AM05 predicts that a neutral K vacancy (next to 6 K and 4 Tl) in KTl (Cmce) (24-atom cell) (remark: doubtful) has a net spin magnetization integrated over the cell of 0.330 μ_B and a largest atomic spin magnetic moment of 0.012 μ_B.